Simulation summary

We ran HSE06+BSE on BeMg₃Te₄ [Cm] (-1.5% [010] uniaxial strain) and found that its refractive index n at 589 nm with electron-hole interaction is 2.802.
We ran G0W0+BSE on Ca₃In₂O₆ [I4/mmm] (under an applied pressure of 6 GPa) and found that its refractive index n at 589 nm with electron-hole interaction is 2.057.
When CaZnSi₂N₄ [I4̄] is calculated with G0W0+BSE, the refractive index n at 589 nm with electron-hole interaction is 2.234.
When Rb₂Cd₂F₄BrCl [I4mm] is calculated with HSE06+BSE, the refractive index n at 589 nm with electron-hole interaction is 1.726.